Task: estimate the r2SCAN with semicore states result for an O atom (bonded to 2 Ga and 1 Zn at 1.81 to 2.00 Å) in low-density non-crystalline InGaZnO4 (mass density 5.24 g/cm³) (quenched structure 8, no defects) (remark: such values missed their lab check; a learned potential made the glass).
Answer: ¹⁷O C_Q 5.33 MHz